Simulation summary

## cubic W3Cr [Fm-3m, No. 225], (110) surface, 4.4 Å film
vdW-DF-cx results
remark: doubtful
density of states within about 0.2 eV of the Fermi level: 0.954 states/eV per atom

## tetragonal ordered W0.75Mo0.25 [P4/nmm, No. 129]
r2SCAN+SOC results
density of states within about 0.2 eV of the Fermi level: 0.448 states/eV per atom

## PdAu4Ag3, (100) film, about 10 Å thick ({110} on the underlying tetragonal axes), with Li for the outermost Ag
optPBE-vdW results
density of states within about 0.2 eV of the Fermi level: 0.288 states/eV per atom

## MoNi3 [P63/mmc], (10-10) surface, 8.7 Å film
BEEF-vdW results
density of states within about 0.2 eV of the Fermi level: 0.951 states/eV per atom

## tetragonal Y2SiS [I4_1/amd, No. 141], (001) surface, 11.3 Å film
r2SCAN meta-GGA results
density of states within about 0.2 eV of the Fermi level: 0.112 states/eV per atom

## Zr4CSb2As [P-3m1], (11-20) surface, 3.6 Å film
DFT (PBEsol) results
remark: doubtful
density of states within about 0.2 eV of the Fermi level: 0.443 states/eV per atom

## monoclinic Sc2Zr3Ni2 [C2/m, No. 12], (110) surface, 9.3 Å film
DFT (PBEsol) results
density of states within about 0.2 eV of the Fermi level: 1.223 states/eV per atom

## tetragonal V3Cr2Ru [P4/mmm, No. 123]
r2SCAN+rVV10 results
density of states within about 0.2 eV of the Fermi level: 0.671 states/eV per atom